Simulation summary

| compound | case | method | remark | result |
|---|---|---|---|---|
| OH-terminated wz-CoO(0001), 5.7 bridge-bonded OH per nm², a model for cobalt's native oxide | reaction [C4H9S]* + HfCl4 → Cl* + [C4H9S]HfCl3 at a full inhibitor layer of butanethiol (bound by BuSH + OH* → C4H9S* + H2O; 5.7 per nm²), lateral cell area: 1.40 nm² | HSE06-D3(BJ)//r²SCAN+rVV10 | not checked against measurements; from a constrained structure, not a true saddle | transition-state level, with the zero of energy at the separated reactants 2.37 eV; activation energy from the adsorbed state 2.73 eV |
| amorphous SiO2 with 4.1 F per nm² | etch step (*O)2SiF2 + HF(g) + H2O(g) → (*O)SiF3 + *OH + H2O(g) (HF breaking the Si-O back bond, with H2O as the proton's relay), at the Si that starts bonded to F at 1.56, F at 1.58, O at 1.60 and O at 1.61 Å, whose 1.61 Å bond breaks, 1.45 nm² cell | transition-state theory on HSE06-D3(BJ)//r²SCAN+rVV10 with a CCSD(T) cluster correction | r2SCAN+rVV10 missed its lab check on barriers; one patch of a glass that a learned potential made; one site of one small amorphous model; the products lie above the transition state; the surface is metastable, as it has a lower form | log₁₀ of the surface reaction rate constant k (s⁻¹) from the adsorbed state at 25 °C 3.5; log₁₀ of the surface reaction rate constant k (s⁻¹) from the adsorbed state at 250 °C 6.5; log₁₀ of the surface reaction rate constant k (s⁻¹) from the adsorbed state at 600 °C 8.0 |